crystal, system, method, remark, Bader charge of the reacting B atom at the transition state [e], Bader charge of the reacting Cl atom at the transition state [e]
bare Pt(111), "reaction BCl3 → BCl2* + Cl* (dissociative adsorption), 1.07 nm² cell", r2SCAN+rVV10, its electronic state is in doubt, 1.67, -0.37